crystal & symmetry & functional & elastic constant (C44) [GPa] & elastic constant (C55) [GPa] & elastic constant (C66) [GPa] & elastic constant (C15) [GPa] & elastic constant (C25) [GPa] & elastic constant (C35) [GPa] \\
\hline
Pd5Pt2Ga3 & C2/m & r2SCAN meta-GGA & 63.8 & 52.1 & 69.2 & 9.4 & -1.4 & -10.5 \\